triclinic Al2BiKO12Ti2Y2(100) surface (P1) by r2SCAN meta-GGA (remark: may be polar) -> surface energy 0.96 J m⁻²
monoclinic O4PY(011) surface (P2_1/c) by r2SCAN meta-GGA -> surface energy 0.62 J m⁻²
rhombohedral Bi4O9Pb3(3-1-21) surface (R3) by r2SCAN meta-GGA -> surface energy 0.23 J m⁻²
K3Ba4Mn12Ga4As16 (P-3m1), (01-12) surface by r2SCAN meta-GGA -> surface energy 0.64 J m⁻²